Computed values

a-InGaZnO₄ (cooling rate 270 K/ps), In atom (with a share of the trapped electrons; neighbours O at 2.10, 2.24, 2.26 and 2.38 Å; nearest metal In at 2.95 Å; 2.73 Å from the defect) at an O vacancy holding one H (charge -1; as H on metal; the missing O was bonded to 2 In and 1 Ga; nearest metals Ga at 1.6 Å, In at 2.1 Å, In at 2.7 Å, Ga at 3.5 Å and Ga at 3.6 Å) by LAK on r²SCAN geometries (remark: such values missed their lab check, which had only other elements; a learned potential made the glass; it may ionize in a larger cell; metals trap two of the electrons, and in HSE06 such forms are almost never as stable as charge +1) → quadrupole coupling C_Q of ¹¹⁵In -194 MHz, field-gradient asymmetry η 0.50